Simulation summary

* YSc<sub>4</sub>InN<sub>6</sub> (Cm, monoclinic): PET-OMAD-S+D3(BJ) (machine-learned potential) formation energy -1.77 eV per atom
* FeZnSn<sub>8</sub> (C222, orthorhombic): PBEsol (remark: doubtful: it includes the strain energy of another functional's geometry) formation energy -0.01 eV per atom
* CuBaGaF<sub>6</sub> (P312, trigonal): PBEsol (remark: doubtful: it includes the strain energy of another functional's geometry) formation energy -2.64 eV per atom
* Ga<sub>5</sub>BN<sub>4</sub>P<sub>2</sub> (P3m1, trigonal): PET-OMAD-S (machine-learned potential) formation energy -0.41 eV per atom